According to r2SCAN+rVV10, Fe2RuTe3Se3 (P212121) has a calculated band gap E$_g$ of 0.38 eV.
At the r2SCAN+rVV10 level, CdGa2GeSb4 (I-4) shows a shear modulus of 27 GPa and a Young's modulus (Y) of 69 GPa.
According to HSE06 with spin-orbit coupling where it matters, at 300 K, MgGa2N2 (R-3m) has a HSE06 hole DOS mass of 2.41 m_0.
At the Boltzmann equation in r2SCAN level, Ag$_2$HgSiTe$_4$ (Pc) shows a ratio of coherence conductivity κ$_c$ to total lattice thermal conductivity κ$_L$ at 300 K (BTE with the r2SCAN functional) of 22.52 %, a κ$_L$ anisotropy (max/min) at 300 K from the r²SCAN phonon BTE of 1.15, a lattice thermal conductivity along the least conductive direction at 300 K (BTE, r2SCAN) of 0.41 W/(m K), a mean phonon Γ/ω at 300 K (r2SCAN BTE) of 7.48 % and an average lattice thermal conductivity at 300 K from the Boltzmann transport equation with r2SCAN of 0.45 W/(m K).
According to r²SCAN, strontium gallium germanide (Sr$_4$Ga$_{11}$Ge$_{12}$) (Pm-3n) has a net spin moment of 0.00 μB per atom.
At the r2SCAN+rVV10 level, Ba9Cd4Sb8Te (Pbam) shows a net spin moment of 0.00 μB per atom.
According to r2SCAN+rVV10, AgMgBeAlTe$_4$ (I-4) has a shear modulus of 20 GPa and a Young's modulus (Y) of 53 GPa.
According to r²SCAN, cadmium gallium carbide (Cd$_2$GaC) (P-31m) has a volume per atom of 18.6 Å³/atom.
At the r²SCAN level, magnesium scandium sulfide (MgSc$_3$S$_4$) (Pm-3m) shows a volume per atom of 17.7 Å³/atom.
According to r²SCAN, the (1 1 -1) Ba$_2$Te$_7$O$_{16}$ surface (C2) has a surface energy of 0.33 J/m2.
At the r²SCAN level, Sc$_6$TeO$_{12}$ (R-3) shows a volume per atom of 11.3 Å³/atom.
At the r²SCAN level, AgAl$_2$Si$_2$As$_5$ (C2) shows a formation energy from the elements of -0.26 eV per atom.
At the r²SCAN level, the (11-20) Sc$_3$Ni$_2$AuSnSb$_2$ surface (P3m1) (no spin) shows a work function φ of 4.06 eV.
According to r2SCANh, Ga$_2$Al$_3$P$_3$Se$_3$ (Pmc2$_1$) has a calculated band gap E$_g$ of 2.72 eV.
According to r2SCAN+rVV10, thallium scandium indium sulfide (Tl$_2$ScInS$_4$) (P-3m1) has a formation energy from the elements of -1.16 eV per atom.
At the r2SCAN+rVV10 level, lead tin selenide (Pb$_4$SnSe$_5$) (I4/m) shows a volume per atom of 28.5 Å³/atom.
According to Boltzmann equation in r2SCAN+rVV10, BeNH (P-3m1) has a mean phonon Γ/ω at 300 K (r2SCAN BTE) of 89.05 %.
According to Boltzmann equation in r2SCAN, lutetium copper oxide (LuCuO$_2$) (R-3m) (temperature: 300) has a κ$_l$,avg at T = 300 K (r²SCAN) of 20.3 W/(m K), a lattice thermal conductivity along the least conductive direction at 300 K (BTE, r2SCAN) of 19.47 W/(m K), a κ$_L$ anisotropy (max/min) at 300 K from the r²SCAN phonon BTE of 1.13, a mean phonon Γ/ω at 300 K (r2SCAN BTE) of 1.52 % and a ratio of coherence conductivity κ$_c$ to total lattice thermal conductivity κ$_L$ at 300 K (BTE with the r2SCAN functional) of 0.46 %.
According to HSE06, intrinsic part, bands filled at 300 K, silver bismuth telluride (AgBi$_5$Te$_2$) (R3m) has a σ$_{SH}$ (HSE06) of 457 ħ/e S/cm and a HSE06 spin Hall conductivity with spin polarization parallel to the spin current of 226 ħ/e S/cm.
According to r2SCAN+U+rVV10, the (211) surface of Cu(CO)(PF6) (P213) (remark: perhaps lowered by a distortion) has a surface energy of 0.13 J/m2.
According to r²SCAN, the (11-23) facet of Ta$_2$NiAl$_3$ intermetallic (R-3m) (no spin) has a surface energy of 2.50 J/m2.
At the r²SCAN level, cesium lead germanide (Cs$_2$PbGe) (I-42d) (temperature: 300) shows a largest principal value of the r2SCAN BTE lattice thermal conductivity tensor at 300 K of 0.20 W/(m K), a mean κ$_{lat}$ at 300 K with no phonon–isotope scattering (r2SCAN phonon BTE) of 0.19 W/(m K), a 4-phonon to total scattering rate ratio for heat-carrying modes (phonon BTE, r2SCAN, 300 K) of 9.0 %, a thermal-conductivity-weighted median phonon mean free path at 300 K from r2SCAN BTE calculations of 13.7 nm, a r2SCAN phonon thermal conductivity in the a direction at 300 K from Boltzmann transport theory of 0.20 W/(m K) and a b-axis lattice thermal conductivity at 300 K from the Boltzmann transport equation with r2SCAN of 0.20 W/(m K).
According to GGA-PBEsol, molybdenum boride (Mo$_3$B$_4$) (Immm) has a formation energy from the elements of -0.49 eV per atom.
According to strained cells' levels (r2SCAN, without spin-orbit coupling), CsGaP2 (P21) (temperature: 900, bands: hse06, carriers: electrons, doping: 19) has a deformation potential constant E$_1$ for electrons of 1.0 eV.